DFT results

| compound | symmetry | system | theory | remark | result | experimental value |
|---|---|---|---|---|---|---|
| fcc silver | - | (311) surface plane, t_film = 9.8 Å | HSE06 | doubtful: it includes the strain energy of another functional's geometry | surface energy 0.88 J/m2 | Ag (Fm-3m): mean surface energy = 1.14 J/m² (crystal-vapor) |
| Fe3Ni5 | R3m | - | r2SCAN | - | density of states within about 0.4 eV of the Fermi level 0.921 states/eV per atom; spin polarisation near the Fermi level -70.37 %; largest spin moment on one atom 2.794 μB | - |
| Tl3TeO3F3 | R3, No. 146 | Cd replacing Tl (next to 3 F and 3 O), 1/9 substitution | r2SCAN | - | net spin moment of the cell 1 μB; largest spin moment on one atom 0.228 μB | - |
| rock-salt zinc oxide | - | P replacing O, 1/27 substitution | PBEsol | - | substitution energy 5.43 eV | - |
| V4Sr5O15 | P-3m1, No. 164 | - | PBEsol | - | hole mass (harmonic mean over directions) 1.645 m_e | - |
| HfTi3C2As2 | P3m1 | (11-20) surface, 8.0 Å film | HSE06 | - | density of states within about 0.2 eV of the Fermi level 0.267 states/eV per atom | - |
| NiCoP | P4/nmm, No. 129 | - | r2SCAN | - | lattice constant a 3.359 Å; lattice constant c 5.671 Å; density 7.715 g/cm³; mean distance to the nearest neighbour 2.144 Å; mean distance from Ni to its 8 nearest neighbours 2.309 Å | - |
| Al2Co2Ir2MnTi | P-4m2, No. 115 | neutral Co-on-Ti antisite, periodic cell with 32 atoms | PBEsol+DMFT | - | largest lasting moment of a d shell in the paramagnet 3.586 μB; largest instantaneous moment of a d shell 3.746 μB | - |
| CoCr6Mn2 | Immm, No. 71 | - | PBEsol | - | mean distance from Cr to its 12 nearest neighbours 2.539 Å | - |
| ordered YP0.8Sb0.2 | R-3m, No. 166 | (11-20) surface plane, t_film = 8.0 Å | r2SCAN | - | surface energy 1.41 J/m2 | - |
| Al4PtCa | P21/m, No. 11 | Zn replacing Al (4-fold site), 1/16 substitution | r2SCAN | - | lattice constant a 4.193 Å; lattice constant b 6.772 Å; lattice constant c 8.157 Å; mean distance from the doped site to its 4 nearest neighbours 2.630 Å; change in volume per atom -0.378 % | - |
| SnFrAs | P63mc, No. 186 | (10-10) surface plane, t_film = 14.6 Å | HSE06 | doubtful | work function 2.79 eV | - |
| YNiO3 | Pnma | (100) surface, 5.5 Å film | r2SCAN+rVV10 | - | net magnetic moment 0.20 μB/atom | - |
| Y2MnPt3Si4 | P-4m2 | neutral Si-on-Pt antisite (4-fold site), 30-atom cell | r2SCAN | - | density of states within about 0.4 eV of the Fermi level 0.328 states/eV per atom; spin polarisation near the Fermi level -5.14 %; net spin moment of the cell 10.59 μB; largest spin moment on one atom 3.502 μB | - |
| Na3H2I | - | (100) film, about 9 Å thick (on the ordered crystal's own axes), with Rb for the outermost Na | LDA | - | electron affinity 1.07 eV | - |
| Co10V3Ta3 | Imm2, No. 44 | - | PET-OMat-S (machine-learned potential) | - | shear modulus (Hill average) 76.53 GPa; Young's modulus (Hill average) 205.9 GPa; highest zone-centre vibration of the computed cell 293.7 cm⁻¹; energy of mixing from V3Co5 and Ta3Co5 in the Cmmm structure -10.02 meV/atom; Poisson's ratio (Hill average) 0.345; longitudinal speed of sound in a polycrystal 5.466 km/s | - |